First-principles data

Within PBE, NaBiS2 [I41/amd] is found to have a hole mass (harmonic mean over directions) of 0.155 m_e.

I8 Mg1 Pb3 [P2/m, no. 10] was studied in PBE+D3(BJ), where its hole mass (harmonic mean over directions) equals 1.015 m_e.

A 2D sheet of Cd1 P1 Se3 [R-3, no. 148] (2L) was studied in LDA, where its hole mass (harmonic mean over directions) equals 0.553 m_e.

A 2D sheet of Al1 In1 S3 [Cm, no. 8] (3L) was studied in PBE+D3, where its hole mass (harmonic mean over directions) equals 0.540 m_e.

Within PBE+D3(BJ), WMoSe4 [Cc] is found to have a hole mass (harmonic mean over directions) of 0.869 m_e.

Within PBE, In1 K1 S2 [I-42d, no. 122] is found to have a hole mass (harmonic mean over directions) of 0.747 m_e.

Within PBEsol, Ba1 Ca1 O12 Sr2 Zr4 [Imm2, no. 44] is found to have a hole mass (harmonic mean over directions) of 1.726 m_e.

Within PBE, Ni3 O8 Pt1 [P-3m1, no. 164] is found to have a hole mass (harmonic mean over directions) of 2.893 m_e.

ordered AlSb0.75As0.25 [P-43m, no. 215] was studied in r²SCAN+D3(BJ), where its hole mass (harmonic mean over directions) equals 0.209 m_e, its shear modulus (Hill average) equals 35.11 GPa, its Young's modulus (Hill average) equals 88.60 GPa, its highest zone-centre vibration of the computed cell equals 363.2 cm⁻¹, its energy of mixing from AlAs and AlSb in the F-43m structure equals 27.24 meV/atom and its Poisson's ratio (Hill average) equals 0.262.

Within PBE+D3(BJ), a 2D sheet of S4 Sn1 Zr1 [P2/m, no. 10] (2L) (remark: doubtful: the gap is so narrow that the bands may be inverted) is found to have a hole mass (harmonic mean over directions) of 0.334 m_e.

Within r2SCAN, Mg2Cd4Te5S [Cm] is found to have a hole mass (harmonic mean over directions) of 0.328 m_e and an energy of mixing from MgCd2S3 and MgCd2Te3 in the Imm2 structure of 7.109 meV/atom.

Within rev-vdW-DF2, a 2D sheet of alpha-Bi2Te3 (2L) is found to have a hole mass (harmonic mean over directions) of 0.280 m_e.

Within MS2, Al2 As5 Ga4 P1 [P1, no. 1] is found to have a hole mass (harmonic mean over directions) of 0.239 m_e.

Hf2 Mg1 O6 Zn1 [R3, no. 146] was studied in PW91, where its hole mass (harmonic mean over directions) equals 1.582 m_e.

Within PBE+D3(BJ), a 2D sheet of 3R-GaSe (1L) is found to have a hole mass (harmonic mean over directions) of 3.019 m_e.

Within PBEsol, SrMgSe2 [P4/mmm] is found to have a hole mass (harmonic mean over directions) of 0.297 m_e, a shear modulus (Hill average) of 32.13 GPa, a Young's modulus (Hill average) of 79.87 GPa, an elastic constant C11 of 93.19 GPa and an elastic constant C12 of 41.58 GPa.

Within vdW-DF-cx, Al1 As3 In4 P2 [I-4m2, no. 119] is found to have a hole mass (harmonic mean over directions) of 0.096 m_e.

As2 Ga2 In3 P3 [Imm2, no. 44] was studied in RPBE, where its hole mass (harmonic mean over directions) equals 0.090 m_e.

Within PW91, Se1 Te5 Zn6 [C2, no. 5] is found to have a hole mass (harmonic mean over directions) of 0.199 m_e.

Within PBEsol, C2 Ge2 Mg2 S1 Se1 [Fmm2, no. 42] (remark: doubtful) is found to have a hole mass (harmonic mean over directions) of 0.814 m_e.

Within PBE+D3(BJ), a 2D sheet of ordered InSe0.5S0.5 [R3m, no. 160] (4L) is found to have a hole mass (harmonic mean over directions) of 2.323 m_e.

Within r2SCAN, Ge1 Hf1 O8 Pb1 Si1 [P-1, no. 2] is found to have a hole mass (harmonic mean over directions) of 1.701 m_e and an energy of mixing from Hf2GeSiO8 and Pb2GeSiO8 in the C2/m structure of 4.818 meV/atom.

B2 K1 O12 Rb2 Ta3 [Amm2, no. 38] was studied in PBEsol (remark: doubtful), where its hole mass (harmonic mean over directions) equals 3.087 m_e.

Be2 S3 Se3 Zn4 [Cm, no. 8] was studied in PBEsol (remark: doubtful), where its hole mass (harmonic mean over directions) equals 0.388 m_e.

Ag1 Au1 Bi2 K4 [C2/m, no. 12] was studied in r2SCAN, where its hole mass (harmonic mean over directions) equals 1.246 m_e.

Br1 Cl5 K6 [P2/m, no. 10] was studied in PBE (remark: doubtful), where its hole mass (harmonic mean over directions) equals 2.505 m_e.

Within LDA, Sb1 Sc1 Se2 Te1 [R3m, no. 160] is found to have a hole mass (harmonic mean over directions) of 0.521 m_e.

Cd2 Mg1 S1 Te2 [Imm2, no. 44] was studied in PBE+D3(BJ) (remark: doubtful), where its hole mass (harmonic mean over directions) equals 0.561 m_e.

Ge2 P6 Pb3 Sn1 [P31m, no. 157] was studied in r2SCAN, where its hole mass (harmonic mean over directions) equals 0.431 m_e.

Within PBE, ordered Na0.5Li0.5Se [P3m1, no. 156] is found to have a hole mass (harmonic mean over directions) of 1.012 m_e.

Al5 Ga1 N4 P2 [P31m, no. 157] was studied in LDA, where its hole mass (harmonic mean over directions) equals 0.585 m_e.

A 2D sheet of Sb2 Te3 [Pnma, no. 62] (1L) was studied in PBE+D3(BJ) (remark: doubtful), where its hole mass (harmonic mean over directions) equals 0.491 m_e.